Calculated properties

Cr1 O32 Y15 (120) surface (space group Cm) | DFT (r2SCAN) | γ_surf 0.99 J/m2